First-principles data

- HfZrSe$_4$ (hafnium zirconium selenide) (C2/m), uniaxial ε_[100] = -3%, ε$_⊥$ = 0: PBE+D3(BJ) energy relative to the unstrained cell 3.857 meV/atom, uniaxial stress, positive in tension -1.742 GPa
- PtPd intermetallic (R$\bar{3}$m), in the CoPd lattice: DFT (PBE) resistivity times mean free path, ρλ (in the basal plane) 3.902 10⁻¹⁶ Ω m², resistivity times mean free path, ρλ (along c) 3.769 10⁻¹⁶ Ω m²
- In$_4$AlN$_3$As$_2$ (R3m): revPBE formation energy 0.03 eV/atom
- B-diniobium pentoxide, uniaxial ε_[010] = +1.6%, ε$_⊥$ = 0: DFT (PBE) hole mass (harmonic mean over directions) 2.950 m_e